Simulation summary

When a neutral missing Se atom (V_Se) (site 1 of 3) in Ag₂SrSiSSe₃ in P1 (32-atom cell, from the pure elements) is calculated with PET-MAD-S 1.6+D3(BJ) (machine-learned potential), the defect formation enthalpy ΔHf is 2.30 eV. We ran SevenNet-0 (machine-learned potential) on a neutral missing Al atom (V_Al) (next to 6 Al, 3 Cu and 3 Ni) in Al₂CuNi₂ in R3m (35-atom cell, from the pure elements) and found that its defect formation enthalpy ΔHf is 1.14 eV. When a neutral missing Ge atom (V_Ge) (site 4 of 14) in SnGe₁₄Si in R3m (48-atom cell, from the pure elements) is calculated with MACE-MPA-0 (machine-learned potential) (remark: doubtful: a label or description may not fit the structure that was computed), the defect formation enthalpy ΔHf is 1.67 eV. When a neutral missing O atom (V_O) (site 2 of 5) in Mn₂LaSr₂O₇ in I4mm (48-atom cell, from the pure elements) is calculated with DFT-PBEsol, the defect formation enthalpy ΔHf is 3.67 eV. When a neutral La self-interstitial (Laᵢ) in SnZn₂La₅ in I4/mcm (32-atom cell, from the pure elements) is calculated with DFT-PBEsol, the defect formation enthalpy ΔHf is 0.69 eV. We ran DFT (r2SCAN) on a neutral Co self-interstitial (Coᵢ) in CoHfSi in Pnma (24-atom cell, from the pure elements) and found that its defect formation enthalpy ΔHf is 2.59 eV. We ran DFT-PBEsol on a neutral missing La atom (V_La) (site 1 of 2) in La₄CaTe₅ in I4/mmm (50-atom cell, from the pure elements) (remark: doubtful) and found that its defect formation enthalpy ΔHf is 1.77 eV. When a neutral C vacancy (site 1 of 2) in Ge3C2 in I-4m2 (50-atom cell, Ge-rich) is calculated with r2SCAN+SOC (remark: doubtful: it includes the strain energy of another functional's geometry), the defect formation enthalpy ΔHf is 3.17 eV. We ran PET-OMat-S (machine-learned potential) on a neutral Hg-on-Se antisite (site 3 of 4) in HgZn5Se6 in R3 (24-atom cell, from the pure elements) and found that its defect formation enthalpy ΔHf is 3.34 eV. We ran BEEF-vdW on neutral O at an interstitial site (Oᵢ) in Mo₃W₅ in Pmm2 (32-atom cell, W-rich) (remark: doubtful: it includes the strain energy of another functional's geometry) and found that its defect formation enthalpy ΔHf is 0.58 eV. When neutral Ga on the Sn site (Ga_Sn) (site 2 of 2) in Sn₂GaPd₉ in I4mm (24-atom cell, from the pure elements) is calculated with MACE-MPA-0 (machine-learned potential), the defect formation enthalpy ΔHf is 0.23 eV. We ran TM on a neutral missing S atom (V_S) (site 3 of 7) in Mo₃TiS₇Se in Pm (24-atom cell, from the pure elements) (remark: doubtful: it includes the strain energy of another functional's geometry) and found that its defect formation enthalpy ΔHf is 2.63 eV. We ran HSE06+D3(BJ) on neutral In on the Ga site (In_Ga) (next to 1 In and 3 S) in GaIn₃Se₂S₂ in Pm (32-atom cell, from the pure elements) (remark: doubtful: it includes the strain energy of another functional's geometry) and found that its defect formation enthalpy ΔHf is -0.03 eV. When neutral Mg on the Ta site (Mg_Ta) in MnTa₃Mg₄N₈ in R3̄m (32-atom cell, from the pure elements) is calculated with DFT (r2SCAN), the defect formation enthalpy ΔHf is 0.43 eV. We ran AM05 on neutral S on the Se site (S_Se) (site 3 of 3) in ZnCd₇S₅Se₃ in P3m1 (48-atom cell, from the pure elements) (remark: doubtful: it includes the strain energy of another functional's geometry) and found that its defect formation enthalpy ΔHf is -0.31 eV. When neutral Ti on the Al site (Ti_Al) in AlTi₂ in P6₃/mmc (36-atom cell, Al-rich) is calculated with MACE-MPA-0 (machine-learned potential), the defect formation enthalpy ΔHf is 1.86 eV. We ran DFT (r2SCAN) on a neutral missing F atom (V_F) in FeF₂ (iron(II) fluoride) in Pa3̄ (24-atom cell, F-rich) (remark: doubtful: it includes the strain energy of another functional's geometry) and found that its defect formation enthalpy ΔHf is 4.92 eV. When neutral Al on the Zn site (Al_Zn) in Al₄Zn₄Mg₅ in P1̄ (26-atom cell, from the pure elements) is calculated with SOGGA (remark: doubtful: it includes the strain energy of another functional's geometry), the defect formation enthalpy ΔHf is 0.38 eV. When a neutral Te vacancy in TaMoSe3Te in Pmm2 (24-atom cell, from the pure elements) is calculated with PET-MAD-S 1.6 (machine-learned potential) (remark: doubtful: it includes the strain energy of another functional's geometry), the defect formation enthalpy ΔHf is 2.43 eV. We ran OFR2 on a neutral Ag self-interstitial (Agᵢ) in AgAu₉Mg₂ in P4/mmm (48-atom cell, from the pure elements) (remark: doubtful: it includes the strain energy of another functional's geometry) and found that its defect formation enthalpy ΔHf is 2.74 eV. When neutral O at an interstitial site (Oᵢ) in CuRh₃ in C2/m (32-atom cell, Cu-rich) is calculated with r2SCAN+D3(BJ)-ATM, the defect formation enthalpy ΔHf is 0.87 eV. We ran PET-MAD-S 1.6 (machine-learned potential) on a neutral missing Ta atom (V_Ta) in TaBSe in R3̄m (24-atom cell, from the pure elements) (remark: doubtful: it includes the strain energy of another functional's geometry) and found that its defect formation enthalpy ΔHf is 4.16 eV. When a neutral B interstitial in V15Al in Pm-3m (32-atom cell, V-rich) is calculated with PET-OMat-S (machine-learned potential), the defect formation enthalpy ΔHf is 0.54 eV. We ran r2SCAN+D3(BJ) on a neutral missing F atom (V_F) (site 5 of 6) in Rh₂BaF₁₂ in P1̄ (30-atom cell, from the pure elements) and found that its defect formation enthalpy ΔHf is 2.80 eV.